First-principles data

DFT (LDA) predicts that the molybdenum diarsenide(010) surface (C2/m, #12) (9.8 Å thick layer) has a work function of 4.72 eV.